compound & symmetry & system & theory & result & experiment \\
\hline
Ac$_{2}$TeS$_{2}$ & P6$_{3}$/mmc & - & r2SCAN+rVV10 & net magnetization 0.0 Bohr magnetons per atom & - \\
SrPd$_{4}$B & P6/mmm & - & r2SCAN & rigidity modulus 48 GPa; Young's modulus 129 GPa & - \\
Ca2Y2O5 & P63mc & - & r2SCAN+rVV10 & density ρ 4.50 g/cm3; E$_{hull}$ (compound itself excluded from the hull) 117 meV per atom; cohesive energy per atom 6.56 eV atom⁻¹ & - \\
RbLuO$_{2}$ & P6$_{3}$/mmc & - & G0W0@r2SCAN & calculated E$_{g}$^QP (G₀W₀) 5.99 eV & - \\
(0001) CsLuAu$_{2}$Sb$_{2}$ surface & P6$_{3}$/mmc & - & r2SCAN & surface formation energy 0.3 J/m2 & - \\
cadmium telluride & I$\bar{4}$3d & - & r2SCAN+rVV10 & net magnetization 0.0 Bohr magnetons per atom & - \\
CsSc2S3 & P-3m1 & (0001) surface & r2SCAN & WF 2.0 eV & - \\
L12 yttrium trialuminide & - & - & r2SCAN & net magnetization 0.0 Bohr magnetons per atom & - \\
Tl$_{3}$O(BrO$_{4}$) & P2$_{1}$ & - & r2SCAN & density ρ 6.50 g/cm3; cohesive energy per atom 2.62 eV atom⁻¹ & - \\
CdAl2SiP4 & I-4 & - & r2SCAN+rVV10 & E$_{form}$ -0.5 eV atom⁻¹ & - \\
(010) CoSc$_{9}$Ga$_{2}$Ta$_{3}$Nb$_{9}$O$_{48}$ surface & P2 & - & r2SCAN & E$_{ads}$(H) on an anion -2.69 eV & - \\
Ta$_{2}$Te$_{2}$O$_{11}$ & P$\bar{1}$ & - & r2SCAN & density ρ 6.94 g/cm3; E$_{hull}$ (compound itself excluded from the hull) 37 meV per atom; cohesive energy per atom 5.35 eV atom⁻¹ & - \\
CoOs3Si6 & P-4c2 & - & r2SCAN & density ρ 9.80 g/cm3; E$_{hull}$ (compound itself excluded from the hull) 119 meV per atom; cohesive energy per atom 6.05 eV atom⁻¹; total density of states (TDOS) at E$_{F}$ 0.18 per eV per atom & - \\
Na$_{3}$Li(C$_{2}$O$_{4}$)$_{2}$ & P1 & - & r2SCAN+rVV10 & bulk modulus K 40 GPa & - \\
BeAl4SbAs3Te & Cm & - & r2SCAN & bulk modulus K 66 GPa & - \\
K2Th2O5 & Pnna & - & r2SCAN & net magnetization 0.0 Bohr magnetons per atom & - \\
lithium gallate & Pnma & - & HSE06 & calculated VBM–CBM gap 5.0 eV & LiGaO2 (Pna21): band gap 5.2 eV \\
Cs$_{3}$Bi$_{5}$O$_{9}$ & P31m & - & r2SCAN+rVV10 & net magnetization 0.0 Bohr magnetons per atom & - \\
NbCuAg & P4/nmm & - & r2SCAN & density ρ 9.32 g/cm3; cohesive energy per atom 4.32 eV atom⁻¹; total density of states (TDOS) at E$_{F}$ 0.39 per eV per atom & - \\
monoclinic molybdenum ditelluride & - & scheme: MBD-FI, parts: layers & HSE06+TS (on r2SCAN+D4's structures) & E$_{exf}$ (HSE06+TS) 28.4 meV Å⁻² & - \\
Sr2Ga2Se5 & Pna21 & - & r2SCAN & bulk modulus K 33 GPa & - \\
orthorhombic perovskite neodymium indate & - & - & r2SCAN & ε(0) 21 & - \\
Hf$_{3}$Ta$_{3}$C$_{5}$ & Cm & - & r2SCAN & rigidity modulus 164 GPa; Young's modulus 400 GPa & - \\
(H$_{3}$O)Cd(HCl)Cl$_{2}$F & C2/m & - & r2SCAN+rVV10 & volume per atom 15 Å³/atom & - \\